Simulation summary

- the reaction HCHO* → CH2* + O* on Ru(0001) precovered with 1.9 (MeCp) per nm², 1.59 nm² cell: rev-vdW-DF2 C-O distance in the transition state (breaking bond) 2.04 Å, magnitude of the transition state's imaginary frequency (rigid slab) 436 cm-1, net Bader charge on the adsorbate in the transition state -0.93 e, zero-point correction to the forward barrier 0.00 eV